DFT results

## Ni(NO3)2 (P-3)
r²SCAN+U+rVV10 results
heat of formation: -0.58 eV/atom
lab value: Ni(NO3)2 (phase not stated): formation enthalpy -102.2 kcal/mol (298 K)